## InSc₃YN₅ [No. 8], -1.5% biaxial strain in the (010) plane, other dimensions held
GGA-PBEsol results
mean distance to the nearest neighbour: 2.221 Å
shortest distance from In to its first shell of neighbours: 2.230 Å
longest distance from In to its first shell of neighbours: 2.356 Å

## TiSSe [No. 187], on the lattice of MoSSe
PBE+D3(BJ) results
mean distance to the nearest neighbour: 2.461 Å
mean distance from the Ti site to its 6 nearest neighbours: 2.461 Å

## GaCuAsCl [No. 24], -2.4% biaxial strain in the (100) plane, other dimensions held
GGA-PBE results
mean distance to the nearest neighbour: 2.385 Å
shortest distance from Ga to its first shell of neighbours: 2.390 Å
longest distance from Ga to its first shell of neighbours: 2.606 Å

## SnSi₄C₅ [No. 156], +3% uniaxial strain along [1-100], other dimensions held
GGA-PBEsol results
mean distance to the nearest neighbour: 1.911 Å
shortest distance from Si to its first shell of neighbours: 1.853 Å
longest distance from Si to its first shell of neighbours: 1.975 Å

## Ti₂ZrN₃ [No. 71], -3% uniaxial strain along [010], other dimensions held
GGA-PBE results
mean distance to the nearest neighbour: 2.118 Å
shortest distance from Ti to its first shell of neighbours: 2.110 Å
longest distance from Ti to its first shell of neighbours: 2.218 Å

## TaScN₂ [No. 194], +4.5% shear strain between [0001] and [1-100]
GGA-PBEsol results
mean distance to the nearest neighbour: 2.157 Å
shortest distance from N to its first shell of neighbours: 2.146 Å
longest distance from N to its first shell of neighbours: 2.253 Å

## Co2PtCu4 [R3m], -3.6% biaxial strain in the (0001) plane, other dimensions held
GGA-PBEsol results
mean distance to the nearest neighbour: 2.464 Å
shortest distance from Co to its first shell of neighbours: 2.453 Å
longest distance from Co to its first shell of neighbours: 2.594 Å

## RhRu₃ [No. 221], +3% biaxial strain in the (110) plane, other dimensions held
GGA-PBEsol results
mean distance to the nearest neighbour: 2.665 Å
shortest distance from Ru to its first shell of neighbours: 2.665 Å
longest distance from Ru to its first shell of neighbours: 2.745 Å

## SnSb₂Se₂Te₂ [No. 166], +1.6% biaxial strain in the (0001) plane, other dimensions held
r²SCAN results
mean distance to the nearest neighbour: 2.996 Å
shortest distance from Sb to its first shell of neighbours: 3.016 Å
longest distance from Sb to its first shell of neighbours: 3.254 Å

## L10 AuAg [No. 123], +2% uniaxial strain along [100], other dimensions held
r²SCAN results
mean distance to the nearest neighbour: 2.885 Å
shortest distance from Ag to its first shell of neighbours: 2.885 Å
longest distance from Ag to its first shell of neighbours: 2.943 Å

## Ga₂AlIn₃Se₆, 2D sheet, +2.4% biaxial strain in its plane
GGA-PBEsol results
mean distance to the nearest neighbour: 2.567 Å
height between the outermost atoms: 5.015 Å
shortest distance from Se to its first shell of neighbours: 2.492 Å
longest distance from Se to its first shell of neighbours: 2.648 Å

## GaSbPAs [No. 160], on the lattice of GaAlPAs
r²SCAN results
mean distance to the nearest neighbour: 2.572 Å
mean distance from the Sb site to its 4 nearest neighbours: 2.783 Å

## NbSn₂LaO₆ [No. 123], on the lattice of LaPb2NbO6
r²SCAN results
mean distance to the nearest neighbour: 2.246 Å
mean distance from the Sn site to its 12 nearest neighbours: 3.070 Å

## In2GaP2Sb [Imm2], on the lattice of In2GaAs2Sb
r²SCAN results
mean distance to the nearest neighbour: 2.538 Å
mean distance from the P site to its 4 nearest neighbours: 2.583 Å

## Mn₅CdSe₆ [No. 12], on the lattice of CdMn5Te6
GGA-PBE results
mean distance to the nearest neighbour: 2.700 Å
mean distance from the Se site to its 6 nearest neighbours: 2.887 Å

## Ni₄CoSi₁₀ [No. 166], +1.5% uniaxial strain along [0001], other dimensions held
GGA-PBE results
mean distance to the nearest neighbour: 2.340 Å
shortest distance from Ni to its first shell of neighbours: 2.344 Å
longest distance from Ni to its first shell of neighbours: 2.420 Å

## GaInAsSb [No. 25], on the lattice of InAlAsSb
GGA-PBE results
mean distance to the nearest neighbour: 2.621 Å
mean distance from the Ga site to its 4 nearest neighbours: 2.618 Å

## SnPdPtSi [No. 26], on the lattice of PtPdGeSi
GGA-PBEsol results
mean distance to the nearest neighbour: 2.426 Å
mean distance from the Sn site to its 8 nearest neighbours: 2.667 Å

## CrTaSe4, sheet, +1.6% uniaxial strain along a shortest lattice vector, other dimensions held
GGA-PBEsol results
mean distance to the nearest neighbour: 2.499 Å
height between the outermost atoms: 3.191 Å
shortest distance from Ta to its first shell of neighbours: 2.549 Å
longest distance from Ta to its first shell of neighbours: 2.581 Å

## PtTiS₂Se₂, 2D sheet
r²SCAN results
mean distance to the nearest neighbour: 2.408 Å
height between the outermost atoms: 3.151 Å
lattice constant a: 3.550 Å
lattice constant b: 5.928 Å
mean distance from the Ti site to its 6 nearest neighbours: 2.505 Å

## ZnGeO3 [R3c], on the lattice of ZnSnO3
GGA-PBEsol results
mean distance to the nearest neighbour: 1.946 Å
mean distance from the Ge site to its 6 nearest neighbours: 2.050 Å

## Cu₂O₃ [No. 224], on the lattice of Ag2O3
DFT-LDA results
mean distance to the nearest neighbour: 2.138 Å
mean distance from the Cu site to its 6 nearest neighbours: 2.138 Å

## RhIn [No. 221], on the lattice of MgRh
GGA-PBEsol results
mean distance to the nearest neighbour: 2.671 Å
mean distance from the In site to its 8 nearest neighbours: 2.671 Å

## NbPb₂ScO₆ [No. 25], +4.5% shear strain between [010] and [001]
GGA-PBE results
mean distance to the nearest neighbour: 2.045 Å
shortest distance from Nb to its first shell of neighbours: 1.810 Å
longest distance from Nb to its first shell of neighbours: 2.040 Å

## BiAgF₄ [No. 166], on the lattice of NaBiF4
DFT-LDA results
mean distance to the nearest neighbour: 2.306 Å
mean distance from the Ag site to its 8 nearest neighbours: 2.471 Å

## AlPt [No. 123], on the lattice of PtFe
GGA-PBEsol results
mean distance to the nearest neighbour: 2.618 Å
mean distance from the Al site to its 10 nearest neighbours: 2.633 Å

## Sn₄S₂TeSe [No. 6], on the lattice of Ge4S2TeSe
rVV10 results
mean distance to the nearest neighbour: 2.702 Å
mean distance from the Sn site to its 3 nearest neighbours: 2.756 Å

## Ga₃In₂N₅ [No. 160], +2% biaxial strain in the (0001) plane, other dimensions held
GGA-PBEsol results
mean distance to the nearest neighbour: 2.009 Å
shortest distance from In to its first shell of neighbours: 2.119 Å
longest distance from In to its first shell of neighbours: 2.187 Å

## AgGaSSe, sheet
GGA-PBEsol results
mean distance to the nearest neighbour: 2.436 Å
height between the outermost atoms: 4.732 Å
lattice constant a: 3.745 Å
mean distance from the Ag site to its 4 nearest neighbours: 2.480 Å

## PbAl2ZrO6 [Imm2], -4.5% biaxial strain in the (010) plane, other dimensions held
GGA-PBEsol results
mean distance to the nearest neighbour: 1.914 Å
shortest distance from Pb to its first shell of neighbours: 2.266 Å
longest distance from Pb to its first shell of neighbours: 2.452 Å

## PbHfCd₂O₆ [No. 87], on the lattice of Cd2HfSnO6
GGA-PBE results
mean distance to the nearest neighbour: 2.109 Å
mean distance from the Pb site to its 6 nearest neighbours: 2.128 Å

## Sr2SnTiO6 [P4/mmm], on the lattice of Ba2SnTiO6
GGA-PBEsol results
mean distance to the nearest neighbour: 2.156 Å
mean distance from the Sr site to its 12 nearest neighbours: 2.867 Å